Calculated properties

crystal, symmetry, system, functional, remark, result
amorphous In-Ga-Zn oxide (In:Ga:Zn = 2:1:1), -, "O atom (bonded to 2 In, 1 Ga and 1 Zn; 3.94 Å from the defect) at an O vacancy (charge 0; the missing O was bonded to 2 In and 1 Ga; nearest metals Ga at 1.6 Å, In at 1.9 Å, In at 2.6 Å, Zn at 2.7 Å and Zn at 2.9 Å)", LAK on r2SCAN geometries, such values missed their lab check; a learned potential made the glass, ¹⁷O NMR quadrupolar coupling parameter C_Q 2.78 MHz
HfF4(100) with an extra HfF4 formula unit, -, "reaction Hf* + 4 F* + 4 Hhfac(g) → Hf(hfac)4(g) + 4 HF(g) at the added Hf atom (originally bonded to 6 F), 1.52 nm² cell", HSE06-D3(BJ)//r2SCAN+rVV10, r2SCAN+rVV10 missed its lab check on which materials etch, overall reaction energy per atom removed 1.16 eV
"amorphous multicomponent oxide with In, Ga and Zn cations in a mole ratio of 1:1:4", -, "O atom (of a hydroxyl; neighbours Zn at 2.01 Å (which has 4 O), Zn at 2.12 Å (4 O), In at 2.14 Å (5 O); H at 1.011 Å; 1.01 Å from the defect) at interstitial H (charge +1; as a hydroxyl; nearest metals Zn at 2.3 Å, Zn at 2.4 Å, Zn at 2.4 Å, In at 2.5 Å and Zn at 2.6 Å)", DFT (r2SCAN), "not checked against measurements; a learned potential made the glass; includes a lasting rearrangement of the glass; without the cell's charged background, about 0.2 eV higher per unit of positive charge; with the core hole its sign may differ", O 1s BE shift (initial state only) vs. mean O BE of the defect-free film 0.94 eV; initial-state oxygen 1s core-electron binding energy minus that of the same atom without the defect 1.03 eV
4H-SiC(11-20):H, -, "neutral B atom on Si's site, 1.07 nm² cell", RPBE//r2SCAN+rVV10, r2SCAN+rVV10 missed its lab check; may include the trapping of the dopant's carrier, "segregation energy from the fifth atomic layer to the top atomic layer (negative if favourable) -0.61 eV; segregation energy from the fifth to the third atomic layer (negative if favorable) 0.02 eV; segregation energy from the fifth atomic layer to the fourth atomic layer (negative if favourable) -0.01 eV; segregation energy from the fifth atomic layer to the top atomic layer, with that site's H gone to the gas as ½ H2 (negative if favourable) -1.99 eV"
"Zr(NMe2)4 adsorbed on Si(111), with one H on each top Si atom", -, "coverage 0.87 per nm², intact", r2SCAN+rVV10, -, nearest nonbonded approach of adsorbate H to surface H 2.29 Å
"bare W(110) versus AlN(0001), with NH2 on three in four of the top Al atoms and NH3 on the rest", -, "initial uptake of tetrakis(dimethylamido)hafnium after the inhibitor acetylacetone (enol) (100 Pa; a full layer wherever it stays), precursor at 10 Pa", transition-state theory on optB88-vdW//r2SCAN+rVV10 (no better than guessing on published processes), "r2SCAN+rVV10 missed its lab check on sticking probabilities; first steps on ideal surfaces, not a film's selectivity; this approach missed its lab check on selectivity; uptake on W(110) may be too high", log10 of the uptake selectivity for W(110) over AlN (ratio of rates) at 150 °C -13.6; log10 of the uptake selectivity for W(110) over AlN (ratio of rates) at 250 °C -11.5; log10 of the uptake selectivity for W(110) over AlN (ratio of rates) at 350 °C -10.0
Mo cluster of 4 atoms on β-Si3N4(10-10) carrying 4.5 NH2/nm² and 4.5 NH/nm², -, unreacted with the surface, HSE06+D3(BJ)//r2SCAN+rVV10, the same calculation in r2SCAN+rVV10 missed its lab check; may include a change of the surface itself; rests on an intact structure that is metastable against reacting with the surface, energy of the heaped or upright form less the flat-lying form -0.03 eV
amorphous Al2O3 with 7.2 OH per nm², -, "reaction O-H* + MoCl5 → O-MoCl4* + HCl at a full inhibitor layer of butylphosphonic acid (bound by BuPO3H2 + OH* → PC4H10O3* + H2O; 5.4 per nm²), less one molecule per cell,, 1.11 nm² cell", rev-vdW-DF2//r2SCAN+rVV10, not checked against measurements; one patch of a glass that a learned potential made; the reference layer relaxed to a lower form; the slab has a lower form, reaction energy between isolated reactants and isolated products 0.12 eV
"amorphous multicomponent oxide with In, Ga and Zn cations in a mole ratio of 2:1:2", -, "O atom (bonded to 4 In; to 3 In without the defect; 2.78 Å from the defect) at an O vacancy holding one H (charge -1; as H on metal; the missing O was bonded to 3 In and 1 Ga; nearest metals Ga at 1.6 Å, In at 2.2 Å, In at 2.4 Å, In at 2.5 Å and Ga at 3.4 Å)", DFT (r2SCAN), "such values missed their lab check; a learned potential made the glass; it may ionize in a larger cell; metals trap two of the electrons, and in HSE06 such forms are almost never as stable as charge +1; includes a lasting rearrangement of the glass; the sign means little, as η is near 1", ¹⁷O NMR quadrupolar coupling parameter C_Q 2.92 MHz; EFG tensor asymmetry 0.94
SrTiO3 in the perovskite structure with 1 vacant Sr site and 1 vacant O site for every 4 formula units, -, "lowest arrangement found, stress-free, space group P1", DD-PBE0 on r2SCAN+rVV10 geometries, not checked against measurements, computed energy band gap 3.89 eV
gas-phase reaction As(OiPr)3 + H2O → As(OH)(OiPr)2 + iPrOH, -, -, ωB97M(2)//PBE0-D3(BJ), not checked against measurements; the barrier from the reactants' complex may be much higher, "ΔH‡ (298 K), one step, relative to separated reactants 99.8 kJ mol⁻¹"
the gas-phase reaction Al(CH3CH(CH3)O)(N(CH3)2)2 → AlH(N(CH3)2)2 + CH3C(CH3)O, -, -, ωB97M-V//PBE0-D3(BJ), this method missed its lab check on main-group barriers; the saddle lies below the separated products, enthalpy of activation at 298 K for a single step 149.8 kJ mol⁻¹
bare Ru(0001) versus amorphous SiO2 with 4.1 OH per nm², -, "initial uptake of tricarbonyl(1,3-cyclohexadiene)ruthenium after the inhibitor butanal (100 Pa; a full layer wherever it stays), precursor at 10 Pa", transition-state theory on r2SCAN+rVV10 (no better than guessing on published processes), "this method missed its lab check on sticking probabilities; first steps on ideal surfaces, not a film's selectivity; one patch of a glass that a learned potential made; the limits are for a further step that takes 1 s or no time; the slab has a lower form; this approach missed its lab check on selectivity; uptake on Ru(0001) may be too high; uptake on SiO2 may be too low", "log10 uptake-rate ratio, Ru(0001) over SiO2, at 150 °C (lower bound) -9.2; log10 uptake-rate ratio, Ru(0001) over SiO2, at 250 °C (lower bound) -7.9; log10 uptake-rate ratio, Ru(0001) over SiO2, at 350 °C (lower bound) -7.0; upper bound of log_10(r_Ru(0001)/r_SiO2), r = uptake rate, at 150 °C -1.4; upper bound of log_10(r_Ru(0001)/r_SiO2), r = uptake rate, at 250 °C 0.8; upper bound of log_10(r_Ru(0001)/r_SiO2), r = uptake rate, at 350 °C 0.1"
"native oxide of molybdenum, modeled as amorphous MoO3 with 4.1 OH per nm²", -, "reaction Ru(tmm)(CO)3 → Ru(tmm)(CO)2* + CO (Ru(tmm)(CO)3 = tricarbonyl(trimethylenemethane)ruthenium) at a full inhibitor layer of (dimethylamino)trimethylsilane (bound by SiMe3(NMe2) + H* → SiC3H9* + C2H7N; 2.7 per nm²), 1.46 nm² cell", HSE06-D3(BJ)//r2SCAN+rVV10, not checked against measurements; one patch of a glass that a learned potential made, "ΔETS (vs. separated reactants) 1.50 eV; activation barrier relative to the adsorbed state 2.02 eV; change in transition-state energy due to the inhibitor (inhibited − uninhibited, most favorable site on each) 0.19 eV; energy change of reaction from isolated reactants to adsorbed products 1.26 eV; reaction energy between isolated reactants and isolated products 1.47 eV"
cubic carbon, Fd-3m, "N_C–Si_C, in its lowest form at each charge", DFT (r2SCAN), -, (1+/0) level relative to the valence band maximum 2.75 eV; pressure coefficient of the energy separation from the VBM up to the (+1/0) level 11 meV/GPa; d[EC − ε(+1/0)]/dP -6 meV/GPa
a-Ga-Zn-O (cation ratio Ga:Zn = 2:1), -, "O atom (bonded to 2 Ga and 1 Zn; 2.91 Å from the defect) (the higher in coupling of 2 such) at an O vacancy (charge 0; the missing O was bonded to 3 Ga; nearest metals Ga at 1.6 Å, Ga at 1.7 Å, Ga at 2.4 Å, Ga at 2.8 Å and Zn at 3.1 Å)", LAK on r2SCAN geometries, such values missed their lab check; a learned potential made the glass; includes a lasting rearrangement of the glass, ¹⁷O NMR quadrupolar coupling parameter C_Q 5.23 MHz
clean Mo(110) vs. amorphous Ta2O5 with 4.7 OH/nm², -, "initial uptake of MoO2Cl2 after the inhibitor pyridine (100 Pa; a full layer wherever it stays), precursor at 10 Pa", transition-state theory on r2SCAN+rVV10 (no better than guessing on published processes), "this method missed its lab check on sticking probabilities; first steps on ideal surfaces, not a film's selectivity; one patch of a glass that a learned potential made; the slab has a lower form; this approach missed its lab check on selectivity; uptake on Mo(110) is rough; uptake on Ta2O5 may be too high", log10 of the uptake selectivity for Mo(110) over Ta2O5 (ratio of rates) at 250 °C 0.0; log10 of the uptake selectivity for Mo(110) over Ta2O5 (ratio of rates) at 400 °C -0.1; log10 of the uptake selectivity for Mo(110) over Ta2O5 (ratio of rates) at 550 °C -0.3
"amorphous multicomponent oxide with In, Ga and Zn cations in a mole ratio of 4:1:1", -, "O atom (bonded to 3 In and 1 Zn; 3.63 Å from the defect) at interstitial H (charge -1; as a hydroxyl; nearest metals In at 2.3 Å, Zn at 2.4 Å, In at 2.5 Å, Zn at 2.5 Å and In at 2.7 Å)", LAK on r2SCAN geometries, "such values missed their lab check; a learned potential made the glass; it may ionize in a larger cell; metals trap two of the electrons, and in HSE06 such forms are almost never as stable as charge +1", ¹⁷O NMR quadrupolar coupling parameter C_Q 2.92 MHz
*RhCl(PF3) → *Rh(PF3) + *Cl over Rh(111), -, -, r2SCAN+rVV10//rev-vdW-DF2, this method puts whole depositions too far uphill; the slab's lower magnetic state isn't used, ΔE of reaction with adsorbates at infinite separation 0.40 eV
cubic titanium mononitride, Fm-3m, "isolated 1.83 nm thick (111) slab, 15 atomic layers, both faces Ti-terminated, 300 K, current along [1-21]", RPBE on rescaled r2SCAN geometries, not checked against measurements, "ballistic conductance divided by width (Gb/W) 14.3 G₀/nm; ballistic conductance per unit cross-sectional area 0.599 ×10¹⁵ S/m²; specific ballistic conductance (G/A) divided by its bulk value 0.477; bulk-normalized conductivity (CRTA, same τ as bulk) 0.264; percentage of ballistic conductance carried by majority-spin electrons 43 %"
bare Ru(0001), -, "reaction Ru(tmm)(CO)3 → C7H5O3Ru* + H* (by C-H scission; Ru(tmm)(CO)3 = tricarbonyl(trimethylenemethane)ruthenium) at a full inhibitor layer of CF3COOH (bound by CF3COOH → C2O2F3* + ½ H2; 6.3 per nm²), 1.57 nm² cell, gas at 10 Pa", transition-state theory on r2SCAN+rVV10, "not checked against measurements; a surface atom is drawn up, over an unknown barrier; from a constrained structure, not a true saddle; the inhibitors move aside, over an unknown barrier; with estimated vibrations", "lg(A/s⁻¹) for the forward reaction of the adsorbed reactant, T = 250 °C 12.5; log k (base 10, k in s⁻¹) for the surface reaction from the adsorbed state at 250 °C -53.1"
"amorphous multicomponent oxide with In, Ga and Zn cations in a mole ratio of 3:1:2", -, "In atom (bonded to 6 O; 3.63 Å from the defect) at interstitial H (charge -1; as H on metal; nearest metals Ga at 1.7 Å, In at 1.9 Å, Zn at 2.2 Å, Ga at 3.0 Å and In at 3.4 Å)", LAK on r2SCAN geometries, "such values missed their lab check, which had only other elements; a learned potential made the glass; the structure isn't a minimum in HSE06; usually not the lowest form at this charge", ¹¹⁵In NMR quadrupolar coupling parameter C_Q 162 MHz
the gas-phase reaction PdCp(allyl) + HF → Pd(allyl)F + CpH, -, -, transition-state theory on ωB97M-V//PBE0-D3(BJ), not checked against measurements; the saddle lies below the separated products; the barrier from the reactants' complex may be much higher, "log10(k′/s⁻¹), with k′ the pseudo-first-order rate constant at 100 Pa co-reactant and 200 °C -2.4; log10(k′/s⁻¹), with k′ the pseudo-first-order rate constant at 100 Pa co-reactant and 300 °C -1.0; log10(k′/s⁻¹), with k′ the pseudo-first-order rate constant at 100 Pa co-reactant and 400 °C -0.4"
"SiMe3(NMe2) adsorbed on hydroxylated monoclinic HfO2(-111), with 2.3 terminal OH and 2.3 bridging OH per nm²", -, "coverage 0.76 per nm², intact", RPA+rSE@PBEsol//r2SCAN+rVV10, not checked against measurements, E_ads (negative for stable adsorption) -1.30 eV
"B–O bond scission in B(OH)2-OB(OH)2, a molecular model of B2O3, via acidic hydrolysis with H3O⁺ in water", -, "3 further explicit waters, etchant at 1 mol/L, associative path", LC-ωPBE-D3(BJ)/SMD//B3LYP-D4, "this method missed its lab check; probably too high, as the hydronium must stay beside the bond", "free energy of the pre-reaction complex with respect to the isolated reactants at 25 °C 30.3 kJ mol⁻¹; ΔG‡(TS1) vs. separated reactants (B–O formation, 25 °C) 66.8 kJ mol⁻¹; ΔG for forming the first intermediate, an adduct, from the separate reactants at 25 °C 55.1 kJ mol⁻¹; Gibbs energy ΔG of transition state 2 (transfer of hydrogen) relative to the infinitely separated reactants at 25 °C 56.8 kJ mol⁻¹; Gibbs free energy of the second intermediate (adduct) relative to the separated reactants at 25 °C 58.0 kJ mol⁻¹; TS3 free energy vs. free reactants (H transfer with B-O bond rupture, 25 °C) 65.2 kJ mol⁻¹"
reduced-density amorphous InGaZnO4 (ρ = 5.24 g cm⁻³), -, "O atom (bonded to 2 In and 2 Zn; 3.63 Å from the defect) at interstitial H (charge -1; as a hydroxyl; nearest metals Ga at 2.5 Å, In at 2.6 Å, In at 2.8 Å, In at 2.8 Å and In at 3.1 Å)", DFT (r2SCAN), "such values missed their lab check; a learned potential made the glass; metals trap two of the electrons, and in HSE06 such forms are almost never as stable as charge +1", ¹⁷O NMR quadrupolar coupling parameter C_Q -2.12 MHz; EFG tensor asymmetry 0.84
Cp adsorbed on Ni/Si-terminated NiSi(010) (axes b < a < c), -, -, rev-vdW-DF2, -, shortest C–Si bond length between adsorbate and surface 1.91 Å; shortest C–Ni bond length between adsorbate and surface 2.12 Å; max. C-C bond length (adsorbate) 1.57 Å
gaseous MgClBr, -, name: bromochloromagnesium, binary-encounter-Bethe (BEB) theory on Hartree-Fock orbitals with an ωB97M-V threshold, not checked against measurements, Maxwellian electron-impact ionization rate coefficient at Te = 2 eV 2.8e-16 m³/s; Maxwellian electron-impact ionization rate coefficient at Te = 3 eV 2.5e-15 m³/s; Maxwellian electron-impact ionization rate coefficient at Te = 5 eV 1.6e-14 m³/s; Maxwellian electron-impact ionization rate coefficient at Te = 10 eV 8e-14 m³/s
*Mo(OH) → *MoO + *H over Mo(110), -, -, optB88-vdW//rev-vdW-DF2, the same calculation in rev-vdW-DF2 missed its lab check, "intrinsic activation energy of the surface step, from the adsorbed reactant 0.72 eV"
amorphous In-Ga-Zn oxide (In:Ga:Zn = 10:1:1), -, "O atom (neighbours In at 2.11 Å (which has 5 O), In at 2.23 Å (6 O), In at 2.25 Å (5 O), In at 2.42 Å (5 O); 2.62 Å from the defect) at an O vacancy (charge 0; the missing O was bonded to 3 In; nearest metals In at 1.8 Å, In at 1.8 Å, In at 3.0 Å, In at 3.2 Å and In at 3.5 Å)", DFT (r2SCAN), such values missed their lab check; a learned potential made the glass, ¹⁷O NMR quadrupolar coupling parameter C_Q 3.85 MHz; EFG tensor asymmetry 0.19
the reaction Ir(EtCp)* → Ir(cyclo[C(CHCH3)CHCHCHCH])* + H* on Ir(211), -, -, harmonic transition-state theory on r2SCAN+rVV10//rev-vdW-DF2, the same calculation in rev-vdW-DF2 missed its lab check on barriers, "log10 k_fwd (s⁻¹) at 200 °C 8.6; log10 k_fwd (s⁻¹) at 300 °C 9.4; log10 k_fwd (s⁻¹) at 400 °C 9.9; log₁₀(k_−1/s⁻¹), reverse step, per site with θ = 1 for each reacting adsorbate, T = 300 °C -0.3"
free pair of neutral platinum atoms, -, "lowest electronic state found, relative to the separate atoms", scalar-relativistic PBE0, not checked against measurements, pair potential V(r) at r = 0.45 Å 7959.6 eV; pair potential V(r) at r = 0.5 Å 5526.3 eV; pair potential V(r) at r = 0.6 Å 2841.1 eV; pair potential V(r) at r = 0.7 Å 1575.9 eV; pair potential V(r) at r = 0.8 Å 910.4 eV; pair potential V(r) at r = 0.9 Å 540.7 eV